Computed values

a C vacancy near the interface of SiO2 on 4H-SiC(11-20) (6.8 Å into the 4H-SiC from interface 2, at a site bonded to 4 Si) was studied in TASK (remark: one site in one model; a metastable level in HSE06; the same calculation in HSE06 missed its lab check), where its transition level above valence band of 4H-SiC (0/-1) equals 2.64 eV and its transition level above valence band of 4H-SiC (-1/-2) equals 2.36 eV.